Br6HfTl2 in C2/m, no. 12 | HSE | average Hf-site bond length (6 nearest neighbors) 2.615 Å
Rb2HfCl2Br4 in C2/m | r²SCAN | average Hf-site bond length (6 nearest neighbors) 2.562 Å
MgLa2HfO6 in C2/m | r²SCAN | average Hf-site bond length (6 nearest neighbors) 2.072 Å